Task: estimate the HSE06-D3(BJ)//r2SCAN+rVV10 result for the etch step (*O)3Si(OH) + HCl(g) → (*O)3SiCl + H2O(g) (HCl replacing OH) on OH-terminated α-cristobalite SiO2(101) (4.9 single silanols/nm²) (1.63 nm² surface cell) (remark: r2SCAN+rVV10 missed its lab check on barriers).
Answer: activation energy from the adsorbed state 0.99 eV, ΔETS (relative to the separated reactants) 0.54 eV, backward barrier from the adsorbed product state 0.71 eV and effective barrier including desorption, defined as the largest rise from any state to a later state 0.99 eV

Task: estimate the RPBE//r2SCAN+rVV10 result for the etch step (*Si)2(*SiH)SiF + HF(g) + H2O(g) → (*Si)2SiF2 + *SiH2 + H2O(g) (HF breaking the Si-Si dimer bond, with H2O as the proton's relay) on Si(100)-(2×1), with one H on each dimer atom (1.18 nm² cell) (remark: r2SCAN+rVV10 missed its lab check on barriers).
Answer: activation energy from the adsorbed state 1.45 eV, ΔETS (relative to the separated reactants) 1.14 eV and backward barrier from the adsorbed product state 2.04 eV